[r2SCAN+rVV10] pristine surface of amorphous InGaZnO4, S atom (bonded to 2 H, and to Ga of the surface; donating an H bond to O) of intact adsorbed H2S, surface coverage 0.86 nm⁻² (remark: one small patch, and a learned potential made the glass; at best metastable, as a reacted form is lower): shortest bond length S-H = 1.35 Å, longest bond length S-H = 1.37 Å, bond length S-Ga (to the surface) = 2.60 Å, hydrogen-bond length from H to its acceptor (donated to O) = 1.87 Å, height above the adsorbate-free surface's top heavy atom = -0.2 Å